Simulation summary

| crystal | space group | method | result | expt. |
|---|---|---|---|---|
| rhombohedral SiC | R-3m | optB88-vdW | shear modulus (Hill average) 168.2 GPa; Young's modulus (Hill average) 388.9 GPa; elastic constant C11 464.4 GPa; elastic constant C12 69.02 GPa; elastic constant C13 37.47 GPa | SiC (6-layer polytype, P63mc): Young's modulus 421 GPa (ceramic, 298 K, densified with 0.5 wt% B4C and 2 wt% C, mostly 6H with some 15R); SiC (phase not stated): shear modulus 179 GPa (ceramic, armour-grade tile, density 3.152 g/cm3, ultrasonic) |
| wurtzite BeSe | P63mc | MACE-MPA-0 (machine-learned potential) | shear modulus (Hill average) 45.35 GPa; Young's modulus (Hill average) 115.6 GPa; elastic constant C11 147.2 GPa; elastic constant C12 57.81 GPa; elastic constant C13 45.67 GPa; elastic constant C33 176.3 GPa | - |